We ran r2SCAN+U on Br8FeLi5 (space group Cmmm, no. 65) and found that its volume is 23.3 Å³/atom.